Relaxed structures from a DFT study of Fe on B's site at the B core of the 30° Shockley partial in BAs (F-43m)

They can include metastable forms and reference structures, such as a clean host or a free molecule. Learned potentials proposed many of the starting structures, and made any amorphous part.

The defect in the dipole's cell (As288B287Fe, charge +1, net moment 2 μB), relaxed in r2SCAN:
576
Lattice="18.0959 -16.6167 0.8433 17.1672 16.6167 -0.6945 0 0 13.5337" pbc="T T T"
As 10.551 7.952 -0.281
B 12.527 8.635 -0.177
B 24.258 8.636 -0.206
As 12.548 10.722 -0.165
B 14.578 3.105 -0.062
As 14.527 5.177 -0.119
As 20.398 5.176 -0.093
B 16.483 5.865 -0.095
B 22.337 5.874 -0.135
As 16.465 7.936 -0.107
As 22.318 7.935 -0.144
B 18.42 8.624 -0.1
As 18.427 10.695 -0.075
B 14.526 11.4 -0.086
B 20.379 11.382 -0.093
As 18.509 2.412 -0.024
B 20.444 3.108 -0.049
As 14.58 13.477 -0.001
As 20.405 13.453 -0.036
B 16.555 14.171 0.014
B 12.799 0.333 0.074
As 10.905 -0.386 0.15
As 26.485 -3.088 0.256
B 10.939 -2.471 0.257
B 9.051 -5.302 0.406
B 26.624 -5.172 0.42
As 9.053 -3.282 0.4
As 7.09 -5.937 0.503
B 5.178 -2.474 0.612
Fe 28.603 -2.313 0.739
As 5.23 -0.372 0.745
B 3.347 0.352 0.833
As 34.781 -0.352 0.984
B 32.865 0.36 1.04
As 3.549 2.435 1.011
B 5.554 3.111 1.083
As 5.595 5.19 1.153
As 28.925 -0.136 1.326
B 29.124 3.199 1.325
As 29.143 5.248 1.339
B 7.582 5.856 1.313
B 9.565 8.676 1.37
As 9.648 2.365 1.495
As 27.187 2.548 1.506
As 11.564 5.172 1.487
As 23.322 5.192 1.544
B 25.252 5.912 1.452
As 13.517 7.947 1.531
As 25.239 7.961 1.457
As 21.436 2.419 1.643
B 11.608 3.092 1.559
B 23.361 3.125 1.584
As 17.47 5.174 1.607
B 13.529 5.867 1.551
B 19.417 5.863 1.598
As 19.397 7.931 1.588
B 15.483 8.631 1.58
B 21.343 8.62 1.56
As 15.498 10.707 1.608
As 21.342 10.682 1.579
B 17.461 11.394 1.628
As 25.415 -0.291 1.744
B 21.533 0.347 1.721
As 15.575 2.412 1.656
B 17.52 3.104 1.655
As 17.506 13.469 1.696
B 19.463 14.163 1.683
As 8.095 -0.564 1.75
As 13.747 -0.361 1.8
As 19.599 -0.35 1.754
B 9.905 0.313 1.808
B 15.677 0.341 1.765
As 15.797 -14.163 1.872
B 17.755 -13.47 1.855
As 17.8 -11.398 1.913
B 19.762 -10.712 1.925
As 19.777 -8.637 1.948
B 15.867 -7.941 1.949
As 15.85 -5.875 1.933
B 17.796 -5.183 1.918
As 17.749 -3.114 1.867
As 23.659 -3.099 1.943
B 13.838 -2.432 1.884
B 19.693 -2.421 1.86
B 13.92 -10.691 1.97
As 13.921 -8.63 1.983
B 21.741 -7.953 1.985
As 21.731 -5.874 1.963
B 11.945 -5.21 1.993
B 23.696 -5.179 2.017
As 11.913 -3.143 1.95
B 25.629 -2.353 1.982
As 25.692 -8.659 2.126
B 10.023 -7.979 2.085
As 10.015 -5.93 2.09
B 8.07 -2.57 2.082
As 27.667 -5.827 2.173
B 6.118 -5.255 2.218
B 27.154 0.605 2.247
B 29.661 -5.155 2.341
As 6.131 -3.203 2.254
B 6.349 0.317 2.414
As 29.827 -3.048 2.546
As 2.391 -0.36 2.509
B 31.786 -2.411 2.578
B 0.474 0.354 2.562
As 31.932 -0.324 2.735
As 6.557 2.386 2.768
B 30.076 0.452 2.881
As 30.103 2.52 2.982
As 8.579 5.14 3.05
B 8.579 3.029 3.09
As 26.208 5.298 3.143
B 10.554 5.858 3.14
B 28.169 5.929 3.052
As 10.551 7.961 3.1
B 26.205 3.294 3.163
B 22.344 5.872 3.247
As 22.321 7.935 3.239
B 12.525 8.647 3.201
B 24.266 8.627 3.177
As 12.544 10.744 3.224
As 12.619 2.402 3.299
As 24.326 2.457 3.281
B 14.573 3.102 3.323
B 20.452 3.106 3.333
As 14.525 5.176 3.263
As 20.404 5.175 3.289
B 16.482 5.864 3.288
As 16.465 7.937 3.275
B 18.421 8.625 3.283
As 18.431 10.697 3.308
B 14.528 11.409 3.302
B 20.385 11.385 3.29
As 20.421 13.458 3.345
As 22.478 -0.339 3.449
B 18.614 0.342 3.439
B 24.366 0.365 3.387
As 18.515 2.413 3.357
As 14.611 13.485 3.409
B 16.57 14.175 3.419
As 18.708 -14.172 3.535
B 16.761 -2.422 3.547
As 16.681 -0.351 3.461
B 12.741 0.333 3.478
B 20.683 -13.475 3.554
B 14.87 -13.436 3.598
As 14.892 -11.375 3.643
As 20.735 -11.402 3.618
B 16.839 -10.695 3.617
As 16.846 -8.628 3.636
B 18.798 -7.943 3.636
As 18.783 -5.872 3.619
B 14.869 -5.188 3.625
B 20.737 -5.184 3.636
As 14.826 -3.12 3.577
As 20.691 -3.114 3.576
B 10.925 -2.459 3.644
B 22.639 -2.407 3.596
As 10.809 -0.393 3.555
B 22.712 -10.723 3.676
As 22.733 -8.638 3.693
B 12.945 -7.948 3.687
As 12.93 -5.887 3.674
As 24.714 -5.851 3.744
As 11.004 -8.645 3.754
B 24.707 -7.949 3.784
B 9.027 -5.239 3.795
B 26.691 -5.126 3.829
As 9.015 -3.172 3.792
As 26.728 -3.021 3.765
As 7.089 -5.933 3.887
B 5.208 -2.478 3.993
As 5.345 -0.392 4.104
B 27.224 0.585 4.056
B 28.768 -2.357 4.172
B 3.418 0.343 4.188
As 34.768 -0.349 4.398
As 3.562 2.43 4.386
As 28.996 -0.283 4.472
B 32.851 0.37 4.462
B 5.56 3.106 4.455
As 5.6 5.188 4.531
As 27.214 2.535 4.748
B 29.134 3.223 4.685
As 29.146 5.259 4.72
B 7.583 5.855 4.693
B 9.565 8.666 4.759
As 9.622 2.355 4.885
B 11.595 3.082 4.943
As 11.558 5.166 4.869
As 23.319 5.195 4.937
B 13.525 5.863 4.931
B 25.249 5.917 4.867
As 13.515 7.946 4.91
As 25.238 7.964 4.86
B 21.342 8.618 4.942
As 25.519 -0.276 5.016
As 15.579 2.411 5.035
As 21.43 2.42 5.035
B 17.521 3.104 5.035
B 23.354 3.129 4.977
As 17.471 5.174 4.988
B 19.418 5.863 4.979
As 19.396 7.93 4.97
B 15.483 8.627 4.962
As 15.5 10.702 4.99
As 21.34 10.679 4.964
B 17.465 11.392 5.011
B 15.688 0.341 5.133
B 21.514 0.348 5.13
As 17.522 13.466 5.083
B 19.476 14.162 5.066
B 17.757 -13.465 5.247
B 19.691 -2.42 5.246
As 13.765 -0.36 5.163
As 19.589 -0.349 5.156
B 9.797 0.3 5.245
As 15.8 -14.157 5.269
As 17.802 -11.394 5.3
B 19.764 -10.707 5.311
As 19.781 -8.632 5.332
B 15.868 -7.939 5.333
As 15.85 -5.873 5.318
As 21.74 -5.866 5.345
B 17.795 -5.183 5.302
As 11.916 -3.144 5.326
As 17.748 -3.113 5.251
As 23.683 -3.081 5.322
B 13.84 -2.432 5.261
B 13.922 -10.684 5.352
As 13.923 -8.626 5.368
B 21.746 -7.945 5.369
B 11.947 -5.211 5.371
B 23.706 -5.165 5.399
B 25.653 -2.342 5.354
As 25.695 -8.66 5.51
B 10.023 -7.979 5.46
As 10.017 -5.932 5.454
B 8.044 -2.564 5.55
As 27.675 -5.848 5.573
B 6.114 -5.261 5.606
As 6.117 -3.212 5.654
B 29.658 -5.178 5.753
As 29.708 -3.093 5.866
B 31.706 -2.423 5.935
As 8.036 -0.56 5.912
As 2.423 -0.361 5.872
B 6.234 0.334 5.855
B 0.508 0.355 5.931
As 31.818 -0.33 6.133
B 29.868 0.4 6.241
As 6.53 2.396 6.162
As 30.038 2.48 6.348
As 8.573 5.138 6.435
B 28.172 5.92 6.437
B 8.567 3.032 6.477
B 26.267 3.127 6.531
As 26.24 5.207 6.523
B 10.552 5.85 6.524
As 10.552 7.947 6.484
As 14.528 5.174 6.643
B 22.336 5.875 6.632
As 22.318 7.936 6.623
B 12.528 8.631 6.586
B 24.257 8.637 6.562
As 12.548 10.714 6.603
B 24.507 0.382 6.739
As 12.629 2.402 6.678
As 18.508 2.413 6.742
As 24.347 2.442 6.658
B 14.579 3.103 6.702
B 20.443 3.109 6.717
As 20.398 5.177 6.673
B 16.483 5.863 6.67
As 16.466 7.935 6.658
B 18.421 8.622 6.667
As 18.428 10.693 6.693
B 14.524 11.398 6.68
B 20.38 11.381 6.675
As 20.409 13.452 6.735
As 16.661 -0.352 6.848
As 22.555 -0.337 6.812
B 12.8 0.332 6.84
B 18.59 0.342 6.826
As 14.58 13.474 6.762
B 16.555 14.17 6.785
As 18.72 -14.172 6.916
B 20.692 -13.477 6.933
B 16.752 -2.423 6.929
As 10.906 -0.387 6.917
B 14.832 -13.46 6.981
As 14.875 -11.391 7.027
As 20.739 -11.404 6.999
B 16.829 -10.704 7.001
As 16.842 -8.633 7.02
B 18.796 -7.945 7.019
As 18.783 -5.872 7.001
B 14.863 -5.188 7.009
B 20.739 -5.182 7.016
As 14.819 -3.12 6.96
As 20.697 -3.108 6.955
B 10.94 -2.472 7.023
B 22.652 -2.407 6.969
B 22.714 -10.727 7.057
As 10.997 -8.644 7.14
As 22.733 -8.642 7.075
B 12.941 -7.949 7.072
As 12.924 -5.887 7.059
As 24.707 -5.855 7.127
B 24.706 -7.953 7.167
B 9.051 -5.302 7.173
B 26.68 -5.131 7.215
As 9.053 -3.282 7.167
As 26.686 -3.017 7.161
As 7.09 -5.937 7.27
B 5.181 -2.475 7.381
B 28.706 -2.37 7.537
As 5.23 -0.373 7.513
B 3.348 0.352 7.602
As 34.78 -0.353 7.751
B 32.863 0.357 7.807
As 3.549 2.434 7.779
B 5.553 3.11 7.849
As 28.857 -0.296 7.949
As 5.594 5.188 7.92
B 29.114 3.188 8.087
As 29.139 5.237 8.107
B 7.579 5.851 8.079
B 9.563 8.653 8.14
B 25.25 5.914 8.222
As 25.239 7.961 8.226
As 9.648 2.362 8.261
As 27.182 2.521 8.269
B 11.608 3.088 8.324
As 11.564 5.166 8.252
As 23.32 5.194 8.311
B 13.531 5.856 8.313
As 13.52 7.929 8.289
B 15.483 8.624 8.345
B 21.343 8.619 8.327
As 21.343 10.681 8.347
As 15.575 2.412 8.422
As 21.432 2.421 8.409
B 17.519 3.103 8.422
B 23.357 3.128 8.351
As 17.47 5.173 8.373
B 19.417 5.863 8.365
As 19.397 7.93 8.355
As 15.497 10.7 8.371
B 17.459 11.391 8.395
As 8.096 -0.565 8.517
As 19.594 -0.349 8.518
As 25.394 -0.295 8.514
B 15.677 0.341 8.531
B 21.525 0.35 8.486
As 17.501 13.465 8.462
B 19.46 14.162 8.452
As 15.796 -14.169 8.639
B 17.754 -13.471 8.623
As 17.743 -3.114 8.629
B 19.683 -2.421 8.619
As 13.748 -0.361 8.566
B 9.906 0.312 8.575
As 17.799 -11.4 8.68
B 13.914 -10.695 8.737
B 19.761 -10.713 8.692
As 19.777 -8.638 8.713
B 15.864 -7.943 8.715
As 15.847 -5.876 8.699
As 21.731 -5.875 8.727
B 17.792 -5.185 8.683
As 11.913 -3.143 8.718
As 23.653 -3.097 8.707
B 13.837 -2.432 8.651
As 13.919 -8.634 8.751
B 21.741 -7.952 8.75
B 11.945 -5.21 8.761
B 23.692 -5.176 8.782
B 8.071 -2.571 8.85
B 25.607 -2.361 8.755
As 25.691 -8.667 8.893
B 10.022 -7.978 8.855
As 10.015 -5.93 8.858
As 27.672 -5.864 8.949
B 6.119 -5.256 8.986
As 6.133 -3.203 9.023
B 27.166 0.564 8.951
B 29.66 -5.205 9.123
As 29.703 -3.124 9.19
B 6.349 0.315 9.181
B 31.708 -2.442 9.301
As 2.387 -0.362 9.276
B 0.469 0.35 9.329
As 31.904 -0.357 9.481
As 6.555 2.383 9.534
B 30.025 0.343 9.576
As 30.081 2.449 9.717
As 8.576 5.132 9.816
B 28.167 5.921 9.817
B 8.577 3.024 9.856
B 26.207 3.28 9.919
As 26.207 5.287 9.91
B 10.552 5.844 9.907
As 10.55 7.938 9.866
B 24.265 8.627 9.945
As 24.321 2.457 10.045
As 14.525 5.173 10.031
B 22.343 5.872 10.015
As 16.465 7.935 10.043
As 22.321 7.935 10.007
B 12.53 8.608 9.961
As 12.55 10.679 9.967
B 24.349 0.368 10.148
As 12.619 2.401 10.067
As 18.514 2.413 10.125
B 14.573 3.101 10.09
B 20.45 3.107 10.1
As 20.402 5.175 10.057
B 16.481 5.863 10.055
B 18.421 8.623 10.05
As 18.43 10.695 10.075
B 14.517 11.388 10.067
B 20.384 11.384 10.057
As 14.563 13.464 10.143
As 20.42 13.456 10.112
As 16.679 -0.351 10.229
As 22.464 -0.339 10.212
B 12.741 0.332 10.245
B 18.612 0.342 10.206
B 16.542 14.167 10.174
As 18.704 -14.176 10.301
B 20.68 -13.479 10.321
As 14.825 -3.121 10.344
As 20.668 -3.117 10.332
B 16.759 -2.423 10.313
B 22.603 -2.412 10.339
As 10.81 -0.394 10.322
B 14.849 -13.465 10.358
As 14.88 -11.396 10.407
As 20.732 -11.407 10.385
B 16.829 -10.707 10.383
B 22.708 -10.728 10.442
As 16.839 -8.637 10.402
B 18.792 -7.949 10.401
As 12.93 -5.888 10.441
As 18.775 -5.878 10.383
B 14.868 -5.189 10.392
B 20.727 -5.189 10.397
B 10.927 -2.459 10.411
As 11.004 -8.65 10.522
As 22.727 -8.646 10.458
B 24.7 -7.962 10.549
B 12.943 -7.95 10.454
As 24.699 -5.867 10.506
As 26.674 -3.047 10.519
B 9.027 -5.238 10.563
B 26.675 -5.152 10.587
As 9.016 -3.172 10.56
As 7.089 -5.934 10.655
B 5.208 -2.479 10.76
B 27.22 0.547 10.777
B 28.718 -2.413 10.862
As 5.343 -0.392 10.87
B 3.416 0.341 10.955
As 34.752 -0.357 11.159
As 28.977 -0.343 11.213
B 32.828 0.348 11.216
As 3.56 2.426 11.153
B 5.558 3.101 11.221
As 5.596 5.181 11.298
B 29.13 3.185 11.432
As 27.21 2.502 11.499
As 29.145 5.235 11.479
B 7.579 5.844 11.459
B 9.556 8.643 11.522
As 11.557 5.163 11.639
B 25.25 5.914 11.631
As 25.239 7.961 11.627
As 9.622 2.354 11.652
B 11.595 3.081 11.711
B 23.355 3.128 11.742
As 23.319 5.194 11.704
B 13.526 5.859 11.703
B 19.417 5.863 11.747
As 13.516 7.938 11.68
As 19.396 7.93 11.738
B 15.483 8.625 11.73
B 21.341 8.617 11.71
As 21.339 10.679 11.732
As 25.498 -0.292 11.764
As 15.578 2.412 11.804
As 21.43 2.42 11.803
B 17.521 3.104 11.804
As 17.471 5.174 11.756
As 15.498 10.7 11.756
B 17.462 11.39 11.776
As 17.507 13.464 11.84
B 19.467 14.161 11.828
As 13.764 -0.36 11.931
As 19.587 -0.35 11.924
B 15.688 0.341 11.902
B 21.512 0.348 11.897
As 15.786 -14.175 12.028
B 17.746 -13.475 12.011
As 17.745 -3.115 12.019
B 13.841 -2.432 12.029
B 19.687 -2.422 12.011
B 9.797 0.3 12.012
As 17.794 -11.403 12.065
B 13.917 -10.696 12.115
B 19.756 -10.715 12.077
As 13.92 -8.634 12.133
As 19.772 -8.641 12.097
B 21.736 -7.957 12.134
B 15.865 -7.944 12.099
As 15.847 -5.876 12.085
As 21.722 -5.879 12.107
B 11.947 -5.211 12.138
B 17.793 -5.185 12.069
As 11.917 -3.144 12.094
As 23.61 -3.101 12.053
B 25.539 -2.37 12.06
B 10.023 -7.981 12.225
As 10.017 -5.933 12.221
B 23.681 -5.183 12.155
As 25.685 -8.676 12.275
As 27.656 -5.881 12.325
B 8.044 -2.564 12.316
B 6.113 -5.261 12.373
As 6.117 -3.212 12.421
B 29.659 -5.264 12.48
As 29.711 -3.223 12.486
As 2.418 -0.362 12.636
B 6.235 0.334 12.621
B 31.688 -2.443 12.701
As 8.036 -0.56 12.678
B 0.5 0.351 12.692
As 31.81 -0.349 12.899
As 6.53 2.396 12.929
B 29.864 0.362 13.002
As 30.033 2.471 13.111
B 8.568 3.033 13.245
As 8.573 5.139 13.203
B 28.175 5.911 13.196
B 26.271 3.115 13.289
As 26.243 5.201 13.285
B 10.551 5.853 13.294
As 12.629 2.403 13.447
As 24.35 2.438 13.422
B 24.516 0.378 13.501
As 16.662 -0.352 13.616
As 22.559 -0.34 13.579
B 18.592 0.341 13.595
As 18.714 -14.176 13.68
B 14.828 -13.47 13.744
B 20.687 -13.482 13.699
As 14.82 -3.12 13.729
As 20.692 -3.111 13.724
B 16.755 -2.423 13.699
B 22.647 -2.411 13.733
As 14.872 -11.396 13.792
As 20.733 -11.41 13.765
B 16.827 -10.709 13.767
B 22.707 -10.736 13.823
As 22.72 -8.656 13.841
As 16.839 -8.636 13.786
B 12.941 -7.952 13.837
B 18.795 -7.948 13.785
As 12.925 -5.889 13.825
As 18.781 -5.875 13.769
B 14.864 -5.189 13.777
B 20.737 -5.185 13.784
As 10.998 -8.649 13.903
B 24.688 -7.977 13.931
As 24.672 -5.893 13.885
